Simulation summary

Sm2NiGeRu2O12 (P312) (double counting: following, kelvin: 600) was studied in PBEsol+DMFT at 600 K, paramagnetic (remark: 4f levels left out; 4f moments left out), where its computed paramagnetic-phase band gap from dynamical mean-field theory equals 0.8 eV, its largest long-lived local moment of the paramagnet along a single axis from dynamical mean-field theory equals 2.42 Bohr magnetons and its max. local √⟨m_z²⟩ (DMFT) equals 2.73 Bohr magnetons.